First-principles data

compound, space group, system, theory, remark, result
fluorite calcium fluoride, -, "(Va_{F}–Y_{Ca}) defect complex, ground-state structure at each charge state q", hybrid DFT (HSE06), not checked against measurements, "change in defect formation energy at -1.5% volumetric strain under hydrostatic deformation, charge state 0 21 meV; change in defect formation energy at +1.5% volumetric strain under hydrostatic deformation, charge state 0 -23 meV; E_f(ε) − E_f(0) for charge state q = 0, biaxial strain ε = -2% in the (001) plane, most favorable orientation 36 meV; E_f(ε) − E_f(0) for charge state q = 0, biaxial strain ε = +2% in the (001) plane, most favorable orientation -51 meV; E_form(ε = -1%) − E_form(ε = 0), uniaxial σ ∥ [110], q = 0, lowest-energy orientation 2 meV; E_form(ε = +1%) − E_form(ε = 0), uniaxial σ ∥ [110], q = 0, lowest-energy orientation -10 meV"
4H-SiC, P63mc, "As on Si's site next to S on C's site, in its lowest form at each charge", hybrid DFT (HSE06), the pair may not be bound; not checked against measurements, "variation in defect formation energy with Fermi level at the top of the valence band, charge state +2, isotropic volume change of -1.5% 290 meV; variation in defect formation energy with Fermi level at the top of the valence band, charge state +2, isotropic volume change of +1.5% -284 meV; formation energy at -2% (001) biaxial strain relative to the unstrained crystal, charge state +2, Fermi level at the valence band maximum 825 meV; formation energy at +2% (001) biaxial strain relative to the unstrained crystal, charge state +2, Fermi level at the valence band maximum -463 meV; change in defect formation energy at -1% strain under uniaxial stress along [100] for charge state +2, most favorable orientation, Fermi level at the VBM 264 meV; change in defect formation energy at +1% strain under uniaxial stress along [100] for charge state +2, most favorable orientation, Fermi level at the VBM -58 meV"
beta-silicon nitride, -, "(C_{N}–Al_{Si}) defect complex, ground-state structure at each charge state q", hybrid DFT (HSE06), the pair may not be bound; the supercell may bias an open shell's anisotropy; not checked against measurements, "variation in defect formation energy with Fermi level at the top of the valence band, charge state -1, isotropic volume change of -1.5% 204 meV; variation in defect formation energy with Fermi level at the top of the valence band, charge state -1, isotropic volume change of +1.5% -203 meV; formation energy at -2% (001) biaxial strain relative to the unstrained crystal, charge state -1, Fermi level at the valence band maximum 324 meV; formation energy at +2% (001) biaxial strain relative to the unstrained crystal, charge state -1, Fermi level at the valence band maximum -340 meV; change in defect formation energy at -1% strain under uniaxial stress along [100] for charge state -1, most favorable orientation, Fermi level at the VBM 29 meV; change in defect formation energy at +1% strain under uniaxial stress along [100] for charge state -1, most favorable orientation, Fermi level at the VBM -62 meV"
wurtzite GaN, P63mc, "Ge on Ga's site next to Mn on Ga's site, in its lowest form at each charge", hybrid DFT (HSE06), not checked against measurements, "variation in defect formation energy with Fermi level at the top of the valence band, charge state +1, isotropic volume change of -1.5% 8 meV; variation in defect formation energy with Fermi level at the top of the valence band, charge state +1, isotropic volume change of +1.5% -8 meV; formation energy at +2% (001) biaxial strain relative to the unstrained crystal, charge state +1, Fermi level at the valence band maximum -72 meV; change in defect formation energy at -1% strain under uniaxial stress along [100] for charge state +1, most favorable orientation, Fermi level at the VBM 60 meV; change in defect formation energy at +1% strain under uniaxial stress along [100] for charge state +1, most favorable orientation, Fermi level at the VBM -8 meV"
zircon-type hafnium orthosilicate, -, "(Si_{Hf}–Al_{Si}) defect complex, ground-state structure at each charge state q", hybrid DFT (HSE06), the pair may not be bound; not checked against measurements, "variation in defect formation energy with Fermi level at the top of the valence band, charge state -3, isotropic volume change of -1.5% 363 meV; variation in defect formation energy with Fermi level at the top of the valence band, charge state -3, isotropic volume change of +1.5% -387 meV; formation energy at -2% (001) biaxial strain relative to the unstrained crystal, charge state -3, Fermi level at the valence band maximum 434 meV; formation energy at +2% (001) biaxial strain relative to the unstrained crystal, charge state -3, Fermi level at the valence band maximum -562 meV; change in defect formation energy at -1% strain under uniaxial stress along [100] for charge state -3, most favorable orientation, Fermi level at the VBM 104 meV; change in defect formation energy at +1% strain under uniaxial stress along [100] for charge state -3, most favorable orientation, Fermi level at the VBM -130 meV"
hexagonal lanthana, P-3m1, "(Va_{O}–Zr_{La}) defect complex, ground-state structure at each charge state q", hybrid DFT (HSE06), not checked against measurements, "variation in defect formation energy with Fermi level at the top of the valence band, charge state +1, isotropic volume change of -1.5% -37 meV; variation in defect formation energy with Fermi level at the top of the valence band, charge state +1, isotropic volume change of +1.5% 20 meV; formation energy at -2% (001) biaxial strain relative to the unstrained crystal, charge state +1, Fermi level at the valence band maximum -131 meV; formation energy at +2% (001) biaxial strain relative to the unstrained crystal, charge state +1, Fermi level at the valence band maximum 167 meV; change in defect formation energy at -1% strain under uniaxial stress along [100] for charge state +1, most favorable orientation, Fermi level at the VBM -18 meV; change in defect formation energy at +1% strain under uniaxial stress along [100] for charge state +1, most favorable orientation, Fermi level at the VBM 3 meV"
baddeleyite (zirconium dioxide), -, "(Si_{Zr}–Ga_{Zr}) defect complex, ground-state structure at each charge state q", hybrid DFT (HSE06), not checked against measurements, "variation in defect formation energy with Fermi level at the top of the valence band, charge state -1, isotropic volume change of -1.5% -41 meV; variation in defect formation energy with Fermi level at the top of the valence band, charge state -1, isotropic volume change of +1.5% 54 meV; formation energy at -2% (001) biaxial strain relative to the unstrained crystal, charge state -1, Fermi level at the valence band maximum -565 meV; formation energy at +2% (001) biaxial strain relative to the unstrained crystal, charge state -1, Fermi level at the valence band maximum 338 meV; formation energy change ΔE_form at the VBM for defect charge -1 (uniaxial stress ∥ [100], -1% strain) -56 meV; formation energy change ΔE_form at the VBM for defect charge -1 (uniaxial stress ∥ [100], +1% strain) 61 meV"
HZO, Pc, "(Ti_{Hf}–La_{Zr}) defect complex, ordered alloy, lowest-energy configuration for each charge state", hybrid DFT (HSE06), the pair may not be bound; the supercell may bias an open shell's anisotropy; not checked against measurements, "variation in defect formation energy with Fermi level at the top of the valence band, charge state -3, isotropic volume change of -1.5% 358 meV; variation in defect formation energy with Fermi level at the top of the valence band, charge state -3, isotropic volume change of +1.5% -334 meV; formation energy at -2% (001) biaxial strain relative to the unstrained crystal, charge state -3, Fermi level at the valence band maximum 506 meV; formation energy at +2% (001) biaxial strain relative to the unstrained crystal, charge state -3, Fermi level at the valence band maximum -495 meV; formation energy change ΔE_form at the VBM for defect charge -3 (uniaxial stress ∥ [100], -1% strain) 13 meV; formation energy change ΔE_form at the VBM for defect charge -3 (uniaxial stress ∥ [100], +1% strain) -16 meV"